Calculated properties

| Formula | Symmetry | System | Theory | Result |
|---|---|---|---|---|
| Al$_{6}$P$_{2}$AsSb$_{3}$ | P3m1, No. 156 | - | DFT-PBEsol | E$_{form}$ -0.26 eV per atom |
| LiLuS2 | R-3m | - | vdW-DF2 | electron effective mass m* 0.50 m₀ |
| Cu$_{2}$FeGeSe$_{4}$ | I$\bar{4}$2m, No. 121 | - | DFT-HSE06 | calculated electronic band gap 1.07 eV |
| Mg$_{3}$CdTe$_{4}$ (magnesium cadmium telluride) | P$\bar{4}$m2, No. 115 | - | PBE0-1/3 | lowest zone-centre optic mode frequency (negative when imaginary) 39.14 cm-1 |
| BaGa2Al4 | Cmmm | - | PET-OMAD-S (machine-learned potential) | lowest zone-centre optic mode frequency (negative when imaginary) 32.79 cm-1 |
| L10 AuCu | P4/mmm | +2% uniaxial strain along [100] | DFT-HSE06 | density of electronic states g(E) within roughly 0.2 eV on either side of the Fermi level 0.211 states/eV per atom; Fermi-surface average of v$_{F}$ 12.29 10⁵ m/s; uniaxial tensile stress (negative in compression) 2.453 GPa |
| La2NiGa3 | Pmm2 | - | DFT-HSE06 | calculated electronic band gap 0.00 eV |
| N2H8AtCl | F-43m | - | MS1 | calculated electronic band gap 4.07 eV |